Al5P2As2Bi [R3m]; DFT (PBEsol); volume 23.3 Å³ per atom